SbFeO$_{3}$ in R3m, [0001] axis strained by +1.5%, remaining dimensions unchanged by DFT-r2SCAN → mean nearest-neighbor separation 1.941 Å, d$_{min}$(Fe–first shell) 1.920 Å, maximum first-shell Fe–neighbour separation r$_{max}$ 1.920 Å
NbHf$_{5}$N$_{6}$ in C2/m, [100] axis strained by +2%, remaining dimensions unchanged by DFT-PBEsol → mean nearest-neighbor separation 2.224 Å, d$_{min}$(N–first shell) 2.198 Å, maximum first-shell N–neighbour separation r$_{max}$ 2.318 Å
Ag$_{8}$YCs in C2/m, lattice fixed to that of CsYZn$_{8}$ by DFT-PBE → mean nearest-neighbor separation 2.881 Å, average Ag-site bond length (first coordination sphere) 3.035 Å
GaAl$_{3}$N$_{2}$As$_{2}$ in Fmm2, [001]–[010] shear strain: +4.5% by DFT-PBE → mean nearest-neighbor separation 2.101 Å, d$_{min}$(Ga–first shell) 2.151 Å, maximum first-shell Ga–neighbour separation r$_{max}$ 2.396 Å
Au$_{2}$CaSi$_{2}$ in I4/mmm, lattice fixed to that of CaNi$_{2}$Si$_{2}$ by DFT-PBEsol → mean nearest-neighbor separation 2.396 Å, mean Au-site bond distance (CN = 4) 2.385 Å
MnLi$_{2}$F$_{4}$ in Cmmm, +2% biaxial strain in (001), no Poisson relaxation by DFT-PBEsol → mean nearest-neighbor separation 1.919 Å, d$_{min}$(Li–first shell) 1.862 Å, maximum first-shell Li–neighbour separation r$_{max}$ 1.972 Å
CoFe$_{15}$ in Pm$\bar{3}$m, [001] axis strained by +2%, remaining dimensions unchanged by DFT-PBEsol → mean nearest-neighbor separation 2.436 Å, d$_{min}$(Fe–first shell) 2.434 Å, maximum first-shell Fe–neighbour separation r$_{max}$ 2.443 Å
rubidium magnesium trifluoride (RbMgF$_{3}$) in Pm$\bar{3}$m, lattice fixed to that of CsMgF$_{3}$ by DFT-PBE → mean nearest-neighbor separation 2.302 Å, mean Rb-site bond distance (CN = 12) 3.006 Å
Ru$_{2}$TaLi in Fm$\bar{3}$m, lattice fixed to that of LiWRu$_{2}$ by DFT-PBE → mean nearest-neighbor separation 2.615 Å, mean Ta-site bond distance (CN = 8) 2.615 Å
TiHfAl$_{4}$O$_{10}$ in Amm2, +2.4% biaxial strain in (001), no Poisson relaxation by DFT-r2SCAN → mean nearest-neighbor separation 1.886 Å, d$_{min}$(O–first shell) 1.813 Å, maximum first-shell O–neighbour separation r$_{max}$ 2.277 Å
NbTaMgO$_{6}$ in P4$_{2}$nm, +2.25% biaxial strain in (001), no Poisson relaxation by DFT-PBEsol → mean nearest-neighbor separation 2.000 Å, d$_{min}$(Mg–first shell) 2.140 Å, maximum first-shell Mg–neighbour separation r$_{max}$ 2.146 Å
Al$_{2}$GaN$_{3}$ in Cmc2$_{1}$, -2.4% biaxial strain in (001), no Poisson relaxation by DFT-PBEsol → mean nearest-neighbor separation 1.866 Å, d$_{min}$(Ga–first shell) 1.906 Å, maximum first-shell Ga–neighbour separation r$_{max}$ 1.929 Å
WSnPtSe$_{6}$ in P3m1, lattice fixed to that of PtSnWS$_{6}$ by rev-vdW-DF2 → mean nearest-neighbor separation 2.561 Å, mean Se-site bond distance (CN = 3) 2.562 Å
PbSi4C5 in R3m, +1% uniaxial strain along [0001], other dimensions held by DFT-PBE → mean nearest-neighbor separation 1.924 Å, d$_{min}$(Si–first shell) 1.848 Å, maximum first-shell Si–neighbour separation r$_{max}$ 1.961 Å
ScGe$_{2}$SbS$_{5}$, free-standing 2D crystal, biaxial in-plane strain ε = -1% by DFT-PBE → mean nearest-neighbor separation 2.635 Å, thickness d from the bottommost to the topmost atom 12.59 Å, d$_{min}$(Sc–first shell) 2.487 Å, maximum first-shell Sc–neighbour separation r$_{max}$ 2.776 Å
WSeS, sheet by DFT-PBEsol → mean nearest-neighbor separation 2.443 Å, thickness d from the bottommost to the topmost atom 3.243 Å, a-axis lattice constant 3.207 Å, mean W-site bond distance (CN = 6) 2.462 Å